crystal; symmetry; functional; result
RhAl3; P63/mmc; PBEsol+DMFT; "maximum PM-phase persistent d-shell moment 0.003 Bohr magnetons; max. d-shell μ_inst 1.107 Bohr magnetons; quasi-particle mass in units of the bare band mass 1.016"
tetragonal AlNb2Mo; P4/mmm; RPA@r2SCAN; energy relative to the Immm phase -28.43 meV atom⁻¹
cubic RhPtAgAl; F-43m; r2SCAN-L; volume per atom 15.4 Å3/atom
Ba2IrRhBi2F2; P-4m2; PBEsol+DMFT; "maximum PM-phase persistent d-shell moment 0.074 Bohr magnetons; max. d-shell μ_inst 1.009 Bohr magnetons; quasi-particle mass in units of the bare band mass 1.038"